## Cd<sub>5</sub>OS<sub>4</sub> (I-4m2)
mTASK results
theoretical E<sub>g</sub>^dir: 2.305 eV

## Ba6Au3Sb2As (C2/m), C2/m order
hybrid DFT (HSE06) results
atomic volume: 34.2 Å³/atom

## HfRb<sub>2</sub>ClBr<sub>5</sub> (I4mm)
hybrid DFT (HSE06) results
heat of formation: -1.90 eV atom⁻¹

## ZnBe<sub>2</sub>PbSe<sub>4</sub> (Pm)
SevenNet-l3i5 (machine-learned potential) results
atomic volume: 23.4 Å³/atom

## Cu<sub>7</sub>Al (P2/m)
DFT-PBEsol results
D(E) averaged from about 0.2 eV below to about 0.2 eV above E<sub>F</sub>: 0.287 states/eV per atom

## MoTi<sub>2</sub>Cd (P4/mmm)
DFT-PBEsol results
atomic volume: 16.8 Å³/atom

## MnGe<sub>2</sub>O<sub>5</sub> (P-1), in the HgGe<sub>2</sub>O<sub>5</sub> lattice
DFT-PBEsol results
conduction-band effective mass: 0.27 m_0

## β-U<sub>3</sub>O<sub>8</sub>
DFT-PBEsol results
net magnetization: 0.18 Bohr magnetons per atom

## FePt3Cd2 (P4/mmm), on the lattice of FePt3Zn2
hybrid DFT (HSE06) results
net magnetization: 0.65 Bohr magnetons per atom

## AlNiRu (P3m1)
PET-OMat-S (machine-learned potential) results
G<sub>H</sub>: 78.01 GPa
E<sub>VRH</sub>: 203.5 GPa
stiffness matrix element C11: 272.8 GPa
stiffness matrix element C12: 130.1 GPa
stiffness matrix element C13: 102.7 GPa
stiffness matrix element C33: 345.7 GPa

## NbS<sub>2</sub>, 2D form
MS2 results
D(E) averaged from about 0.2 eV below to about 0.2 eV above E<sub>F</sub>: 0.631 states/eV per atom

## AuCa<sub>2</sub>P (R3m)
N12 results
remark: doubtful
hole eff. mass (directional harmonic avg.): 1.217 m_0

## C<sub>2</sub>H<sub>6</sub>N<sub>4</sub>O<sub>2</sub> (P2<sub>1</sub>/c)
MACE-MPA-0+D3(BJ) (machine-learned potential) results
remark: doubtful: it relaxed to a cell whose proportions differ from the given one's by over 8%
heat of formation: -0.53 eV atom⁻¹

## AlFeRu<sub>2</sub> (Fm-3m), +1.6% equibiaxial strain in (110)
DFT-PBEsol results
remark: not the ground state
crystallographic density D<sub>x</sub>: 9.035 g/cm³
⟨d<sub>NN</sub>⟩: 2.548 Å
shortest Al–X distance (X in the first shell): 2.552 Å
maximum distance from Al to its first-shell neighbors: 2.592 Å
(110) out-of-plane strain: -1.084 %

## ordered In<sub>0.8</sub>Ga<sub>0.2</sub>N (I4/m), under uniaxial strain of -0.8% in the [100] direction
GFN1-xTB (tight binding) results
atomic volume: 13.6 Å³/atom

## ZnBa<sub>3</sub>O<sub>4</sub> (Amm2)
hybrid DFT (HSE06) results
b: 9.878 Å
c-axis lattice parameter: 8.954 Å
crystallographic density D<sub>x</sub>: 5.065 g/cm³
⟨d<sub>NN</sub>⟩: 2.275 Å

## PdCuFe<sub>2</sub>Te<sub>8</sub> (C2/m)
PBEsol+SOC results
net magnetization: 0.09 Bohr magnetons per atom

## PbSn2HgSe4 (Cmmm)
PET-MAD-S 1.6 (machine-learned potential) results
K<sub>0</sub>: 53 GPa

## SnAuAg<sub>2</sub> (P3m1), in the Ag<sub>2</sub>CuSn lattice
DFT-PBEsol results
theoretical band gap: 0.00 eV

## Cd<sub>3</sub>BeMg<sub>2</sub>Se<sub>6</sub> (P3m1)
DFT (r2SCAN) results
atomic volume: 26.1 Å³/atom

## MnYCsCl<sub>6</sub> (P-31m)
DFT (LDA) results
net magnetization: 0.56 Bohr magnetons per atom

## In<sub>3</sub>AlP<sub>3</sub>Bi (Pm)
DFT (r2SCAN) results
heat of formation: -0.26 eV atom⁻¹

## Ba2La2O5 (P21/c), +1.5% biaxial strain in the (001) plane, other dimensions held
DFT-PBEsol results
strain energy: 4.054 meV/atom
average of the two in-plane principal stresses (tension taken as positive): 2.616 GPa

## Zr4N2O5 (I4cm)
r2SCAN+D3(BJ)-ATM results
conduction-band effective mass: 0.82 m_0